Simulation summary

Crystal; Symmetry; Functional; Result
ClO4Sb2Sc; P4/mmm; HSE06 hybrid DFT; calculated minimum direct energy gap 2.51 eV
InP layer with thickness d = 1.06 µm and doping N = 3·10¹⁶ cm⁻³; -; diode avalanche simulation with ionisation coefficients from HSE06-matched PBE bands and PBE phonons; reverse breakdown voltage VBR 45.0 V
BaCsGaTe3; Cmcm; r2SCAN+rVV10; magnetic moment 0.00 μB per atom
O2Rb2Zn; Ibam; HSE06 hybrid DFT; calculated minimum direct energy gap 3.57 eV